Relaxed structures from a DFT study of SiH(CH3)3 adsorbed on Mo(110) precovered with 2.9 (CH3)3CN per nm²

They can include metastable forms and reference structures, such as a clean host or a free molecule. Learned potentials proposed many of the starting structures, and made any amorphous part.

A slab (C23H55Mo100N5Si), relaxed in rev-vdW-DF2 with the first 50 atoms held:
184
Lattice="13.6343 0 0 -4.5448 12.8545 0 0 0 27.5" pbc="T T F"
Mo 0 0 6
Mo 2.727 0 6
Mo 5.454 0 6
Mo 8.181 0 6
Mo 10.907 0 6
Mo -0.909 2.571 6
Mo 1.818 2.571 6
Mo 4.545 2.571 6
Mo 7.272 2.571 6
Mo 9.998 2.571 6
Mo -1.818 5.142 6
Mo 0.909 5.142 6
Mo 3.636 5.142 6
Mo 6.363 5.142 6
Mo 9.089 5.142 6
Mo -2.727 7.713 6
Mo 0 7.713 6
Mo 2.727 7.713 6
Mo 5.454 7.713 6
Mo 8.181 7.713 6
Mo -3.636 10.284 6
Mo -0.909 10.284 6
Mo 1.818 10.284 6
Mo 4.545 10.284 6
Mo 7.272 10.284 6
Mo 0.909 1.286 8.226
Mo 3.636 1.286 8.226
Mo 6.363 1.286 8.226
Mo 9.089 1.286 8.226
Mo 11.816 1.286 8.226
Mo 0 3.856 8.226
Mo 2.727 3.856 8.226
Mo 5.454 3.856 8.226
Mo 8.181 3.856 8.226
Mo 10.907 3.856 8.226
Mo -0.909 6.427 8.226
Mo 1.818 6.427 8.226
Mo 4.545 6.427 8.226
Mo 7.272 6.427 8.226
Mo 9.999 6.427 8.226
Mo -1.818 8.998 8.226
Mo 0.909 8.998 8.226
Mo 3.636 8.998 8.226
Mo 6.363 8.998 8.226
Mo 9.089 8.998 8.226
Mo -2.727 11.569 8.226
Mo 0 11.569 8.226
Mo 2.727 11.569 8.226
Mo 5.454 11.569 8.226
Mo 8.181 11.569 8.226
Mo 1.821 2.573 10.397
Mo 10.011 2.574 10.428
Mo 11.809 5.124 10.418
Mo 5.468 7.716 10.448
Mo -3.629 10.295 10.442
Mo 1.833 10.276 10.393
Mo 7.281 10.265 10.445
Mo 2.728 0.012 10.457
Mo 8.185 0.011 10.466
Mo -0.899 2.564 10.462
Mo 4.537 2.574 10.463
Mo 7.282 2.564 10.465
Mo 0.903 5.132 10.477
Mo 3.64 5.147 10.482
Mo 6.35 5.125 10.452
Mo 9.076 5.142 10.464
Mo -2.722 7.713 10.478
Mo -0.003 7.705 10.467
Mo 2.741 7.717 10.476
Mo 8.177 7.716 10.476
Mo -0.899 10.281 10.462
Mo 4.543 10.284 10.458
Mo 0.922 12.847 10.462
Mo 6.364 12.85 10.488
Mo 9.083 12.853 10.47
Mo 0.934 1.308 12.623
Mo 3.626 1.27 12.578
Mo 6.336 1.294 12.648
Mo 2.725 3.807 12.649
Mo 5.51 3.844 12.643
Mo 10.92 3.84 12.571
Mo 0.007 3.873 12.578
Mo 8.19 3.874 12.581
Mo 1.809 6.431 12.606
Mo 10.088 6.371 12.58
Mo 0.934 9.027 12.631
Mo 3.634 8.972 12.59
Mo 6.342 9.014 12.63
Mo -2.67 11.51 12.583
Mo 2.711 11.529 12.623
Mo 5.522 11.513 12.585
Mo 0.013 11.563 12.569
Mo 9.094 1.262 12.665
Mo 11.768 1.317 12.656
Mo -0.914 6.427 12.667
Mo 4.534 6.399 12.668
Mo 7.29 6.439 12.656
Mo -1.835 9.008 12.653
Mo 9.1 9.021 12.664
Mo 8.221 11.607 12.674
N 7.685 0.27 13.92
N 13.193 0.417 13.944
N 4.097 4.743 13.949
N -0.414 8.049 13.935
N 7.732 8.059 13.933
H 5.066 11.839 15.236
C 7.76 0.126 15.405
H 1.895 0.476 15.447
C 13.343 0.489 15.431
H 0.431 2.55 15.4
H 2.547 3.045 15.435
C 4.03 4.632 15.444
H 1.481 6.863 15.413
C -0.347 8.014 15.426
C 7.778 8.074 15.427
H 3.609 10.83 15.441
H 4.974 2.676 15.508
H 1.84 4.678 15.542
H 7.157 5.977 15.52
H 5.597 8.274 15.53
H 1.751 8.623 15.533
H 8.953 9.908 15.508
H -3.386 11.71 15.453
H 9.371 1.585 15.586
H 12.306 2.4 15.599
H 6.128 4.032 15.581
H -0.805 5.887 15.571
H 8.905 6.227 15.641
H -2.24 6.939 15.635
H 9.918 8.415 15.575
H -1.88 9.559 15.646
H 6.481 9.803 15.65
H 1.38 11.822 15.566
H 5.679 0.722 15.712
H 3.543 6.747 15.665
H -0.216 10.176 15.659
H 7.605 11.546 15.734
H 7.743 2.276 15.756
C 4.091 11.771 15.755
C -3.488 12.737 15.846
H 11.238 0.214 15.852
C -0.36 1.956 15.882
C 5.138 3.683 15.919
C 2.681 4.048 15.874
H 5.256 6.353 15.893
C 7.928 6.639 15.943
C 1.101 7.796 15.865
C 6.497 8.744 15.948
C 8.983 8.884 15.912
C 8.365 1.402 16.001
C -1.19 6.848 15.956
C -0.857 9.346 15.993
C 1.81 12.75 15.976
C 4.237 6.005 16.081
C 7.648 12.584 16.095
H 10.642 4.597 16.434
H 4.289 11.722 16.838
H -3.398 12.697 16.944
H -0.24 2.031 16.976
H 5.147 3.619 17.02
H 2.634 3.953 16.971
H 7.859 6.605 17.042
H 1.173 7.698 16.96
H 6.449 8.692 17.049
H 8.995 8.943 17.014
H 8.448 1.32 17.096
H -1.153 6.817 17.055
H -0.859 9.319 17.096
H 1.852 12.666 17.075
H 10.638 3.007 17.22
H 4.088 5.954 17.173
H 7.769 12.57 17.19
H 9.193 4.037 17.298
C 10.294 4.047 17.322
H 10.422 7.182 18.368
Si 10.923 4.789 18.927
H -1.214 4.893 18.868
C 10.206 6.507 19.209
H 9.112 6.454 19.322
H 10.615 6.963 20.123
H 10.889 2.661 20.235
H 9.366 3.555 20.433
C 10.46 3.666 20.363
H 10.819 4.065 21.323

A slab (C23H55Mo100N5Si), relaxed in rev-vdW-DF2 with the first 50 atoms held:
184
Lattice="13.6343 0 0 -4.5448 12.8545 0 0 0 27.5" pbc="T T F"
Mo 0 0 6
Mo 2.727 0 6
Mo 5.454 0 6
Mo 8.181 0 6
Mo 10.907 0 6
Mo -0.909 2.571 6
Mo 1.818 2.571 6
Mo 4.545 2.571 6
Mo 7.272 2.571 6
Mo 9.998 2.571 6
Mo -1.818 5.142 6
Mo 0.909 5.142 6
Mo 3.636 5.142 6
Mo 6.363 5.142 6
Mo 9.089 5.142 6
Mo -2.727 7.713 6
Mo 0 7.713 6
Mo 2.727 7.713 6
Mo 5.454 7.713 6
Mo 8.181 7.713 6
Mo -3.636 10.284 6
Mo -0.909 10.284 6
Mo 1.818 10.284 6
Mo 4.545 10.284 6
Mo 7.272 10.284 6
Mo 0.909 1.286 8.226
Mo 3.636 1.286 8.226
Mo 6.363 1.286 8.226
Mo 9.089 1.286 8.226
Mo 11.816 1.286 8.226
Mo 0 3.856 8.226
Mo 2.727 3.856 8.226
Mo 5.454 3.856 8.226
Mo 8.181 3.856 8.226
Mo 10.907 3.856 8.226
Mo -0.909 6.427 8.226
Mo 1.818 6.427 8.226
Mo 4.545 6.427 8.226
Mo 7.272 6.427 8.226
Mo 9.999 6.427 8.226
Mo -1.818 8.998 8.226
Mo 0.909 8.998 8.226
Mo 3.636 8.998 8.226
Mo 6.363 8.998 8.226
Mo 9.089 8.998 8.226
Mo -2.727 11.569 8.226
Mo 0 11.569 8.226
Mo 2.727 11.569 8.226
Mo 5.454 11.569 8.226
Mo 8.181 11.569 8.226
Mo 1.836 2.58 10.424
Mo 7.257 2.587 10.403
Mo 3.616 5.136 10.425
Mo 11.785 5.134 10.444
Mo -2.728 7.715 10.443
Mo -0.915 10.274 10.447
Mo 1.814 10.307 10.442
Mo 7.277 10.286 10.381
Mo 0.006 0.009 10.463
Mo 8.172 0.017 10.462
Mo -0.901 2.566 10.46
Mo 4.552 2.57 10.463
Mo 9.986 2.572 10.463
Mo 0.896 5.146 10.463
Mo 6.354 5.146 10.48
Mo 9.086 5.148 10.482
Mo -0.002 7.712 10.469
Mo 2.724 7.719 10.489
Mo 5.453 7.697 10.467
Mo 8.182 7.713 10.485
Mo 4.552 10.284 10.455
Mo 9.994 10.281 10.465
Mo -1.818 12.852 10.486
Mo 0.91 12.852 10.477
Mo 6.372 12.85 10.464
Mo 3.538 1.339 12.607
Mo 6.373 1.311 12.641
Mo 9.084 1.28 12.559
Mo 10.952 3.836 12.631
Mo 0.003 3.854 12.56
Mo 2.715 3.873 12.576
Mo 5.452 3.857 12.574
Mo 8.154 3.851 12.636
Mo -0.929 6.433 12.621
Mo -1.889 9.027 12.597
Mo 9.078 8.993 12.585
Mo 3.58 9.059 12.594
Mo 6.399 9.06 12.611
Mo -2.65 11.531 12.619
Mo 2.739 11.554 12.635
Mo 5.456 11.576 12.569
Mo 8.152 11.552 12.62
Mo 0.912 1.269 12.657
Mo 11.793 1.298 12.657
Mo 1.856 6.399 12.668
Mo 4.507 6.446 12.665
Mo 9.971 6.403 12.687
Mo 7.209 6.47 12.691
Mo 0.883 8.982 12.659
Mo 0.007 11.563 12.683
N 13.171 0.27 13.927
N 9.574 4.723 13.946
N 0.443 7.367 13.941
N 5.807 7.543 13.934
N 1.389 12.566 13.936
H 3.749 8.853 14.99
H -1.906 7.812 15.184
H -0.659 5.349 15.348
H 5.166 9.922 15.266
H -2.949 12.042 15.281
C 13.28 0.156 15.413
H 7.511 3.629 15.378
C 9.456 4.618 15.433
H 7.444 5.398 15.415
C 0.225 7.358 15.421
C 5.61 7.786 15.399
H 9.316 10.9 15.437
C 1.427 12.659 15.43
H 7.283 1.529 15.486
H 5.545 1.949 15.466
H 9.727 2.455 15.491
H 4.011 6.317 15.539
H -0.869 9.23 15.472
H 3.822 0.06 15.648
H 1.187 1.682 15.559
H 11.242 3.382 15.619
C 4.679 8.988 15.586
H 7.392 9.016 15.611
H 2.389 10.716 15.603
H 6.968 11.753 15.617
H 3.522 12.089 15.576
H 11.177 0.641 15.739
H -0.47 2.315 15.714
H 1.071 5.386 15.723
H 9.657 6.776 15.669
H -0.189 11.217 15.688
C 7.98 4.526 15.813
C -1.032 8.175 15.75
H 1.548 9.033 15.778
C -3.93 11.875 15.771
C 6.289 1.238 15.863
C 10.183 3.361 15.924
H 5.606 5.667 15.946
C 0.116 5.904 15.904
H 11.158 5.86 15.934
H 2.331 7.437 15.932
C 2.542 11.745 15.949
C 0.188 1.473 15.978
H 2.356 3.633 15.963
H 4.115 3.82 16.047
C 4.965 6.552 16.041
H 7.663 7.304 15.995
C 0.071 12.239 16.006
C 7.354 12.709 16.008
C 10.076 5.849 16.094
C 1.413 8.002 16.132
C 6.943 8.125 16.079
H 3.356 2.308 16.59
C 3.243 3.404 16.573
H 4.364 9.092 16.637
H -1.272 8.133 16.825
H 7.85 4.496 16.908
H -3.757 11.832 16.859
H 6.298 1.319 16.963
H 10.135 3.293 17.023
H -0.111 5.863 16.982
H 0.275 1.42 17.075
H 4.763 6.728 17.109
H 6.779 8.333 17.149
H 2.567 11.748 17.052
H 0.089 12.268 17.108
H 7.415 12.644 17.106
H 9.888 5.845 17.181
H 1.246 8.022 17.221
Si 3.102 4.07 18.322
H 2.811 5.542 18.286
H 0.732 3.394 18.721
H 5.557 4.307 18.697
C 1.691 3.22 19.233
C 4.733 3.799 19.222
H 1.853 2.131 19.279
H 4.978 2.726 19.267
H 1.596 3.591 20.264
H 4.702 4.181 20.253

A slab (C23H55Mo100N5Si), relaxed in rev-vdW-DF2 with the first 50 atoms held:
184
Lattice="13.6343 0 0 -4.5448 12.8545 0 0 0 27.5" pbc="T T F"
Mo 0 0 6
Mo 2.727 0 6
Mo 5.454 0 6
Mo 8.181 0 6
Mo 10.907 0 6
Mo -0.909 2.571 6
Mo 1.818 2.571 6
Mo 4.545 2.571 6
Mo 7.272 2.571 6
Mo 9.998 2.571 6
Mo -1.818 5.142 6
Mo 0.909 5.142 6
Mo 3.636 5.142 6
Mo 6.363 5.142 6
Mo 9.089 5.142 6
Mo -2.727 7.713 6
Mo 0 7.713 6
Mo 2.727 7.713 6
Mo 5.454 7.713 6
Mo 8.181 7.713 6
Mo -3.636 10.284 6
Mo -0.909 10.284 6
Mo 1.818 10.284 6
Mo 4.545 10.284 6
Mo 7.272 10.284 6
Mo 0.909 1.286 8.226
Mo 3.636 1.286 8.226
Mo 6.363 1.286 8.226
Mo 9.089 1.286 8.226
Mo 11.816 1.286 8.226
Mo 0 3.856 8.226
Mo 2.727 3.856 8.226
Mo 5.454 3.856 8.226
Mo 8.181 3.856 8.226
Mo 10.907 3.856 8.226
Mo -0.909 6.427 8.226
Mo 1.818 6.427 8.226
Mo 4.545 6.427 8.226
Mo 7.272 6.427 8.226
Mo 9.999 6.427 8.226
Mo -1.818 8.998 8.226
Mo 0.909 8.998 8.226
Mo 3.636 8.998 8.226
Mo 6.363 8.998 8.226
Mo 9.089 8.998 8.226
Mo -2.727 11.569 8.226
Mo 0 11.569 8.226
Mo 2.727 11.569 8.226
Mo 5.454 11.569 8.226
Mo 8.181 11.569 8.226
Mo 1.836 2.58 10.424
Mo 7.258 2.587 10.404
Mo 3.617 5.136 10.425
Mo 11.785 5.134 10.444
Mo -2.728 7.715 10.442
Mo -0.915 10.274 10.447
Mo 1.814 10.307 10.442
Mo 7.277 10.286 10.381
Mo 0.005 0.009 10.463
Mo 8.172 0.016 10.462
Mo -0.901 2.566 10.46
Mo 4.553 2.57 10.463
Mo 9.987 2.572 10.464
Mo 0.896 5.146 10.462
Mo 6.354 5.146 10.48
Mo 9.086 5.148 10.482
Mo -0.002 7.712 10.469
Mo 2.724 7.719 10.489
Mo 5.453 7.697 10.467
Mo 8.182 7.714 10.485
Mo 4.552 10.284 10.456
Mo 9.994 10.281 10.465
Mo -1.818 12.852 10.486
Mo 0.91 12.852 10.477
Mo 6.371 12.85 10.464
Mo 3.538 1.338 12.607
Mo 6.373 1.312 12.64
Mo 9.084 1.281 12.559
Mo 10.953 3.836 12.631
Mo 0.004 3.854 12.559
Mo 2.716 3.873 12.576
Mo 5.453 3.857 12.574
Mo 8.155 3.852 12.637
Mo -0.929 6.434 12.621
Mo -1.889 9.027 12.596
Mo 9.077 8.995 12.585
Mo 3.579 9.059 12.595
Mo 6.398 9.059 12.612
Mo -2.651 11.531 12.619
Mo 2.738 11.555 12.636
Mo 5.456 11.576 12.569
Mo 8.152 11.552 12.62
Mo 0.913 1.27 12.657
Mo 11.794 1.298 12.658
Mo 1.856 6.397 12.666
Mo 4.508 6.445 12.663
Mo 9.973 6.405 12.686
Mo 7.21 6.47 12.691
Mo 0.882 8.98 12.661
Mo 0.006 11.561 12.681
N 13.173 0.269 13.927
N 9.576 4.729 13.945
N 0.447 7.362 13.942
N 5.808 7.54 13.934
N 1.384 12.567 13.934
H 3.74 8.839 14.985
H -1.888 7.86 15.187
H -0.706 5.353 15.318
H 5.153 9.915 15.264
H -2.945 12.04 15.276
C 13.285 0.156 15.412
H 7.542 3.605 15.387
C 9.465 4.635 15.434
H 7.437 5.373 15.416
C 0.228 7.338 15.422
C 5.605 7.781 15.398
H 9.318 10.899 15.436
C 1.415 12.661 15.428
H 7.328 1.487 15.491
H 5.605 1.964 15.463
H 9.779 2.479 15.511
H 4.022 6.293 15.524
H -0.809 9.24 15.508
H 3.818 0.133 15.627
H 1.193 1.681 15.556
H 11.277 3.437 15.623
H 9.627 6.799 15.642
C 4.669 8.979 15.582
H 7.387 9.012 15.614
H 2.308 10.687 15.604
H 6.971 11.754 15.619
H 3.488 12.02 15.587
H 11.184 0.643 15.743
H -0.463 2.314 15.714
H 1.022 5.34 15.701
H -0.25 11.274 15.678
C 7.992 4.514 15.817
C -1.005 8.186 15.763
H 1.592 8.973 15.813
C -3.925 11.874 15.768
C 6.323 1.229 15.863
C 10.22 3.397 15.932
C 0.08 5.881 15.885
H 11.141 5.915 15.927
H 2.337 7.355 15.927
C 0.195 1.472 15.977
H 2.392 3.64 15.951
H 5.62 5.665 15.957
C 4.967 6.542 16.037
H 7.654 7.3 16.006
C 2.495 11.71 15.955
C 0.042 12.288 15.995
C 7.359 12.709 16.01
H 4.149 3.81 16.082
C 10.06 5.886 16.082
C 1.434 7.937 16.142
C 6.935 8.123 16.083
H 3.362 2.308 16.611
C 3.26 3.405 16.586
H 4.35 9.082 16.633
H -1.251 8.128 16.836
H 7.865 4.487 16.912
H -3.749 11.831 16.856
H 6.33 1.309 16.963
H 10.178 3.339 17.032
H -0.154 5.831 16.961
H 0.283 1.418 17.074
H 4.748 6.721 17.102
H 2.513 11.71 17.057
H 0.051 12.322 17.097
H 7.423 12.644 17.108
H 9.866 5.892 17.167
H 1.271 7.936 17.232
H 6.766 8.335 17.151
Si 3.079 4.078 18.329
H 2.798 5.551 18.282
H 0.698 3.419 18.677
H 5.526 4.307 18.759
C 1.644 3.239 19.21
H 1.797 2.149 19.263
H 4.93 2.728 19.316
C 4.689 3.802 19.265
H 1.529 3.613 20.238
H 4.637 4.184 20.296

A slab (C23H55Mo100N5Si), relaxed in rev-vdW-DF2 with the first 50 atoms held:
184
Lattice="13.6343 0 0 -4.5448 12.8545 0 0 0 27.5" pbc="T T F"
Mo 0 0 6
Mo 2.727 0 6
Mo 5.454 0 6
Mo 8.181 0 6
Mo 10.907 0 6
Mo -0.909 2.571 6
Mo 1.818 2.571 6
Mo 4.545 2.571 6
Mo 7.272 2.571 6
Mo 9.998 2.571 6
Mo -1.818 5.142 6
Mo 0.909 5.142 6
Mo 3.636 5.142 6
Mo 6.363 5.142 6
Mo 9.089 5.142 6
Mo -2.727 7.713 6
Mo 0 7.713 6
Mo 2.727 7.713 6
Mo 5.454 7.713 6
Mo 8.181 7.713 6
Mo -3.636 10.284 6
Mo -0.909 10.284 6
Mo 1.818 10.284 6
Mo 4.545 10.284 6
Mo 7.272 10.284 6
Mo 0.909 1.286 8.226
Mo 3.636 1.286 8.226
Mo 6.363 1.286 8.226
Mo 9.089 1.286 8.226
Mo 11.816 1.286 8.226
Mo 0 3.856 8.226
Mo 2.727 3.856 8.226
Mo 5.454 3.856 8.226
Mo 8.181 3.856 8.226
Mo 10.907 3.856 8.226
Mo -0.909 6.427 8.226
Mo 1.818 6.427 8.226
Mo 4.545 6.427 8.226
Mo 7.272 6.427 8.226
Mo 9.999 6.427 8.226
Mo -1.818 8.998 8.226
Mo 0.909 8.998 8.226
Mo 3.636 8.998 8.226
Mo 6.363 8.998 8.226
Mo 9.089 8.998 8.226
Mo -2.727 11.569 8.226
Mo 0 11.569 8.226
Mo 2.727 11.569 8.226
Mo 5.454 11.569 8.226
Mo 8.181 11.569 8.226
Mo 1.822 2.574 10.396
Mo 10.012 2.574 10.428
Mo 11.809 5.124 10.418
Mo 5.467 7.716 10.448
Mo -3.629 10.295 10.441
Mo 1.832 10.276 10.394
Mo 7.279 10.265 10.444
Mo 2.728 0.011 10.457
Mo 8.184 0.011 10.467
Mo -0.899 2.563 10.462
Mo 4.538 2.574 10.464
Mo 7.282 2.564 10.466
Mo 0.903 5.133 10.477
Mo 3.64 5.148 10.482
Mo 6.35 5.125 10.453
Mo 9.077 5.141 10.464
Mo -2.721 7.713 10.478
Mo -0.003 7.706 10.468
Mo 2.74 7.718 10.477
Mo 8.177 7.715 10.475
Mo -0.899 10.281 10.462
Mo 4.541 10.285 10.458
Mo 0.923 12.847 10.463
Mo 6.364 12.851 10.488
Mo 9.083 12.852 10.468
Mo 0.936 1.309 12.62
Mo 3.626 1.271 12.578
Mo 2.725 3.806 12.648
Mo 5.509 3.844 12.644
Mo 10.922 3.839 12.572
Mo 0.007 3.873 12.578
Mo 8.191 3.873 12.581
Mo 1.809 6.431 12.606
Mo 10.089 6.369 12.578
Mo 0.933 9.026 12.635
Mo 3.632 8.972 12.592
Mo 6.338 9.015 12.627
Mo -2.671 11.509 12.584
Mo 2.712 11.532 12.627
Mo 5.521 11.514 12.584
Mo 0.014 11.563 12.569
Mo 6.338 1.294 12.651
Mo 9.097 1.264 12.665
Mo 11.772 1.315 12.659
Mo -0.913 6.428 12.668
Mo 4.532 6.399 12.669
Mo 7.288 6.438 12.655
Mo -1.837 9.008 12.653
Mo 9.098 9.019 12.664
Mo 8.219 11.602 12.667
N 7.693 0.275 13.924
N 13.205 0.405 13.936
N -0.421 8.048 13.939
N 7.725 8.064 13.93
N 4.094 4.745 13.95
H 5.075 11.843 15.235
C 7.778 0.143 15.409
C 13.368 0.442 15.422
H 1.921 0.458 15.423
H 0.419 2.515 15.423
H 2.537 3.04 15.415
C 4.015 4.633 15.444
H 1.462 6.866 15.435
C -0.362 8.021 15.432
C 7.762 8.063 15.424
H -3.341 11.681 15.386
H 4.963 2.68 15.515
H 1.824 4.67 15.529
H 7.095 5.981 15.493
H 5.584 8.282 15.52
H 1.735 8.626 15.546
H 8.968 9.876 15.543
H 3.613 10.845 15.458
H 9.408 1.584 15.586
H 6.114 4.037 15.597
H -0.812 5.891 15.619
H 8.848 6.189 15.6
H -2.251 6.934 15.605
H 9.906 8.367 15.581
H -1.896 9.567 15.636
H -0.231 10.184 15.642
H 7.635 11.488 15.647
H 1.391 11.853 15.589
H 5.703 0.755 15.725
H 7.786 2.299 15.738
H 12.304 2.328 15.666
H 3.518 6.746 15.656
H 6.479 9.802 15.658
C 4.104 11.784 15.762
C -3.452 12.697 15.81
H 11.274 0.144 15.889
C -0.347 1.894 15.912
C 5.123 3.688 15.927
C 2.665 4.041 15.862
H 5.227 6.358 15.925
C 7.885 6.619 15.918
C 1.083 7.802 15.879
C 6.486 8.741 15.946
C 8.979 8.845 15.925
C 8.396 1.419 15.996
C -1.214 6.86 15.964
C -0.873 9.358 15.985
C 1.83 12.78 15.991
C 4.205 6.005 16.088
C 7.691 12.501 16.073
H 10.528 3.778 16.44
H 4.309 11.743 16.845
H -3.354 12.623 16.906
H -0.197 1.945 17.002
H 5.123 3.623 17.028
H 2.611 3.938 16.958
H 7.825 6.569 17.018
H 1.149 7.711 16.976
H 6.434 8.679 17.046
H 8.991 8.881 17.028
H 8.471 1.346 17.093
H -1.218 6.859 17.066
H -0.874 9.343 17.087
H 1.878 12.702 17.089
H 10.337 5.352 17.236
H 4.03 5.953 17.175
H 7.845 12.416 17.161
C 10.22 4.268 17.377
H 9.147 4.065 17.522
H 11.095 1.251 18.322
H -0.955 3.889 18.576
Si 11.217 3.692 18.858
C 10.897 1.871 19.208
H 9.845 1.716 19.496
H 11.527 1.501 20.031
H 10.962 5.79 20.19
C 10.762 4.723 20.365
H 9.691 4.617 20.601
H 11.333 4.415 21.253

A slab (C23H55Mo100N5Si), relaxed in rev-vdW-DF2 with the first 50 atoms held:
184
Lattice="13.6343 0 0 -4.5448 12.8545 0 0 0 27.5" pbc="T T F"
Mo 0 0 6
Mo 2.727 0 6
Mo 5.454 0 6
Mo 8.181 0 6
Mo 10.907 0 6
Mo -0.909 2.571 6
Mo 1.818 2.571 6
Mo 4.545 2.571 6
Mo 7.272 2.571 6
Mo 9.998 2.571 6
Mo -1.818 5.142 6
Mo 0.909 5.142 6
Mo 3.636 5.142 6
Mo 6.363 5.142 6
Mo 9.089 5.142 6
Mo -2.727 7.713 6
Mo 0 7.713 6
Mo 2.727 7.713 6
Mo 5.454 7.713 6
Mo 8.181 7.713 6
Mo -3.636 10.284 6
Mo -0.909 10.284 6
Mo 1.818 10.284 6
Mo 4.545 10.284 6
Mo 7.272 10.284 6
Mo 0.909 1.286 8.226
Mo 3.636 1.286 8.226
Mo 6.363 1.286 8.226
Mo 9.089 1.286 8.226
Mo 11.816 1.286 8.226
Mo 0 3.856 8.226
Mo 2.727 3.856 8.226
Mo 5.454 3.856 8.226
Mo 8.181 3.856 8.226
Mo 10.907 3.856 8.226
Mo -0.909 6.427 8.226
Mo 1.818 6.427 8.226
Mo 4.545 6.427 8.226
Mo 7.272 6.427 8.226
Mo 9.999 6.427 8.226
Mo -1.818 8.998 8.226
Mo 0.909 8.998 8.226
Mo 3.636 8.998 8.226
Mo 6.363 8.998 8.226
Mo 9.089 8.998 8.226
Mo -2.727 11.569 8.226
Mo 0 11.569 8.226
Mo 2.727 11.569 8.226
Mo 5.454 11.569 8.226
Mo 8.181 11.569 8.226
Mo 1.837 2.582 10.421
Mo 7.286 2.56 10.396
Mo 3.635 5.15 10.444
Mo 11.803 5.125 10.443
Mo -2.704 7.708 10.445
Mo 2.705 7.714 10.444
Mo -0.901 10.262 10.445
Mo 7.264 10.274 10.448
Mo -0.003 0.009 10.475
Mo 8.198 0.007 10.472
Mo 10.922 0.007 10.453
Mo -0.899 2.569 10.46
Mo 4.562 2.564 10.459
Mo 9.989 2.566 10.456
Mo 0.894 5.141 10.459
Mo 6.374 5.134 10.463
Mo 9.092 5.15 10.467
Mo -0.007 7.711 10.476
Mo 5.443 7.716 10.463
Mo 8.196 7.705 10.462
Mo 1.829 10.283 10.457
Mo 4.549 10.285 10.477
Mo 9.985 10.283 10.46
Mo 0.91 12.842 10.473
Mo -1.811 12.851 10.476
Mo 0.922 1.284 12.643
Mo 3.603 1.312 12.642
Mo 6.389 1.31 12.632
Mo 9.082 1.269 12.598
Mo 11.777 1.299 12.644
Mo 2.726 3.84 12.569
Mo 5.454 3.848 12.56
Mo 8.178 3.815 12.623
Mo 10.988 3.814 12.579
Mo 0.021 3.878 12.575
Mo 1.906 6.394 12.573
Mo 4.556 6.417 12.581
Mo 7.232 6.431 12.646
Mo -1.844 9.012 12.617
Mo 6.431 8.985 12.628
Mo 9.093 9.017 12.575
Mo -2.645 11.518 12.578
Mo 2.711 11.543 12.588
Mo -0.93 6.422 12.664
Mo 9.985 6.385 12.652
Mo 0.909 8.986 12.687
Mo 3.64 8.988 12.675
Mo 5.455 11.549 12.657
Mo 0.014 11.583 12.672
Mo 8.212 11.597 12.676
N 5.01 0.388 13.935
N 8.575 5.423 13.933
N -0.498 8.027 13.948
N 5.061 9.885 13.947
N 13.17 0.408 13.955
H -1.667 6.027 15.325
C 5.096 0.41 15.427
C 13.282 0.547 15.442
H 1.769 1.062 15.385
H 0.681 2.473 15.409
H 9.187 3.152 15.435
H 6.838 3.972 15.437
H 10.551 4.302 15.371
C 8.588 5.257 15.42
C -0.596 7.931 15.438
H -2.701 8.518 15.402
C 5.111 9.857 15.442
H 2.299 11.983 15.441
H 7.232 0.87 15.501
H 6.115 7.933 15.534
H 7.229 9.325 15.478
H 6.236 11.688 15.517
H 11.095 0.732 15.644
H 3.671 2.054 15.619
H 11.978 2.269 15.636
H 5.368 2.562 15.55
H 0.084 5.863 15.594
H 3.669 8.253 15.636
H 2.958 9.887 15.647
H -0.06 11.206 15.647
H 6.459 5.697 15.652
H 8.427 7.404 15.741
H 0.917 9.455 15.748
H -1.582 9.857 15.693
H -3.701 11.604 15.696
H 4.486 11.931 15.685
H -1.415 12.355 15.677
C 0.831 1.455 15.806
C 9.55 4.125 15.808
C -0.803 6.466 15.85
H 10.085 6.773 15.802
H 1.538 7.789 15.759
H 8.189 11.309 15.791
C 6.53 0.1 15.864
C 4.689 1.792 15.945
H 2.396 4.256 15.932
H 4.094 4.772 15.88
C 7.179 4.905 15.912
C -1.769 8.799 15.915
C 6.273 8.964 15.89
C 12.013 1.224 15.986
H 2.804 5.982 15.953
C 3.811 9.287 15.991
C 5.323 11.275 15.963
C -0.378 12.196 16.003
C 9.046 6.561 16.075
C 0.699 8.427 16.071
C 8.98 12.02 16.063
C 3.113 4.993 16.329
H 0.944 1.52 16.902
H 9.662 4.064 16.903
H -0.98 6.386 16.935
H 6.603 0.039 16.962
H 4.722 1.821 17.046
H 7.177 4.765 17.006
H -1.919 8.688 17.002
H 6.348 8.947 16.99
H 12.023 1.229 17.088
H 3.817 9.284 17.094
H 5.435 11.286 17.06
H -0.347 12.197 17.105
H 8.986 6.487 17.173
H 0.632 8.413 17.172
H 9.029 12.087 17.162
Si 3.178 4.979 18.205
H 5.377 6.155 18.381
H 0.742 4.532 18.542
H 4.024 7.299 18.521
H 1.09 6.274 18.624
H 3.659 3.635 18.674
C 4.375 6.297 18.814
C 1.461 5.278 18.915
H 4.473 6.281 19.91
H 1.463 5.227 20.014
